Simulation summary

crystal, space group, system, experiment, functional, G-modulus [GPa], modulus of elasticity in tension [GPa]
tetragonal BaPtPbF, No. 129, -, -, r2SCAN, 14, 37
monoclinic NaMgAlF6, No. 7, -, -, r2SCAN, 49, 120
monoclinic TlZnVO4, No. 9, -, -, r2SCAN, 18, 47
ZrCu, Pm-3m, no spin, "ZrCu (amorphous): shear modulus 31.25 GPa (metallic glass), Young's modulus 85 GPa (metallic glass)", r2SCAN, 28, 78
hexagonal CaZnSn, No. 186, -, -, r2SCAN+rVV10, 44, 104
hexagonal Sc3Ni3AlSi2, No. 189, -, -, r2SCAN, 76, 190
hexagonal LuV2B6, No. 191, -, -, r2SCAN, 242.1, 549
FrSbPo2, R-3m, -, -, r2SCAN+rVV10, 14, 35
cubic CaIr, No. 221, -, -, r2SCAN, 34, 91
cubic YOs2, No. 227, -, -, r2SCAN, 30, 85
cuprite-type silver oxide, -, -, -, PBE, 2, 4
tetragonal calcium fluoroberyllate (CaBeF4), No. 141, -, -, r2SCAN+rVV10, 31, 82
cubic sodium chlorate, -, -, "shear modulus 13.56 GPa (cubic, 298 K, Hill average of single-crystal constants, resonance)", PBE, 12.4, 32
tetragonal Eu2Ta5O9, No. 123, -, -, r2SCAN, 114, 290
hexagonal LiBeAs, No. 194, -, -, r2SCAN+rVV10, 39.4, 94.6
monoclinic thallium selenite (Tl2SeO3), No. 8, -, -, r2SCAN+rVV10, 8, 22
rhombohedral KGa(CO3)2, No. 148, -, -, r2SCAN, 34, 88
orthorhombic BaAu8As, No. 71, -, -, r2SCAN, 20, 55
triclinic BiAl2AsO6, No. 2, -, -, r2SCAN+rVV10, 37.4, 91.9
elpasolite Cs2KScCl6, -, -, -, r2SCAN, 10, 25
CsScTi2O6, C2/m, -, -, r2SCAN+rVV10, 35, 91
NaCl-type sodium bromide, -, -, "shear modulus 11.6 GPa, Young's modulus 28 GPa (cubic, 293 K, polycrystalline average calculated from single-crystal elastic data)", PBE, 11.3, 28
Ti3SbN, Cmcm, -, -, r2SCAN, 63, 166
fluorite-type cobalt disilicide, No. 225, -, Young's modulus 160 GPa, r2SCAN, 80, 211